First-principles data

Neutral Vac(P) in monoclinic In6P2As3Sb [No. 10] (supercell size: 24 atoms, reference: pure elements) was studied in WC (remark: doubtful: it includes the strain energy of another functional's geometry), where its formation enthalpy equals 0.1 eV.

Within optB88-vdW, neutral Zn(Zr) in hexagonal ZrZn3 [No. 194] (in the zinc-rich limit, using a cell of 24 atoms) (remark: doubtful: it includes the strain energy of another functional's geometry) is found to have a formation enthalpy of 0.8 eV.